{"formula": "(010)-oriented AlGa5P6 surface", "sg": "Cm, no. 8", "case": "11.7 Å thin film", "xc": "HSE06@PBE", "calculated band gap [eV]": 1.84}
{"formula": "(010)-oriented HfTiVN3 surface", "sg": "Imm2, no. 44", "case": "6.5 Å thin film", "xc": "DFT (r2SCAN)", "calculated band gap [eV]": 0.00}
{"formula": "NbSnPtSe2S4", "case": "2D form", "xc": "optB88-vdW", "calculated band gap [eV]": 0.00}
{"formula": "(11-20)-oriented ordered PbS0.5Se0.25Te0.25 surface", "sg": "R3m, no. 160", "case": "8.8 Å thin film", "xc": "BLYP", "calculated band gap [eV]": 1.27}